1. low-density a-InGaZnO₄ (5.53 g/cm³) with interstitial H, 168-atom sample no. 1: DFT-r2SCAN (remark: a learned potential made the glass; not checked against measurements) arithmetic mean of the energies at all O sites, relative to the lowest-energy form found, at charge +1 0.69 eV, standard deviation of the energy over all O sites, charge +1 0.42 eV